First-principles data

Calculations on SrGeO3 (Pm-3m) with an optimally tuned hybrid (PBE-based, with a spin-orbit correction) yield a calculated excess of the least direct gap over the band gap, by the optimally tuned hybrid of 0.69 eV.
With an optimally tuned hybrid (PBE-based, from PBEsol's permittivity), we obtain for S$_3$Tb$_2$ (R-3c) (permittivity: PBEsol) (remark: 4f levels left out) a calculated excess of the least direct gap over the band gap, by the optimally tuned hybrid of 0.26 eV, a tuned share of exact exchange at short range of 34.1 % and a spread of the Wannier function that it's tuned on of 2.17 Å².
With an optimally tuned hybrid (PBE-based, with a spin-orbit correction), we obtain for Al$_2$BaS$_4$ (Ama2) a calculated excess of the least direct gap over the band gap, by the optimally tuned hybrid of 0.03 eV.
With an optimally tuned hybrid (PBE-based, with a spin-orbit correction), we obtain for βII-Li$_2$O$_4$SiZn a calculated excess of the least direct gap over the band gap, by the optimally tuned hybrid of 0.04 eV.